Calculated properties

- Ga4MgO7 (C2/c, no. 15), P = 3 GPa: r2SCAN lowest Γ-point phonon frequency excluding acoustic modes (imaginary reported as negative) 69.71 1/cm, average high-frequency dielectric constant 3.211, mean long-wavelength refractive index 1.792
- Al4As4Ga2NP (Cm, no. 8), sheared by +3% between the [001] and [010] axes: r2SCAN lowest Γ-point phonon frequency excluding acoustic modes (imaginary reported as negative) 82.39 1/cm